r2SCAN+rVV10 gives PH$_{3}$ on clean Ru(10$\bar{1}$0) (coverage 1.09 per nm², intact) (remark: at best metastable, as a reacted form is lower in r2SCAN+rVV10) a net Bader charge of the adsorbate of 0.14 e and a Φ(with adsorbate) − Φ(without adsorbate) of -0.57 eV.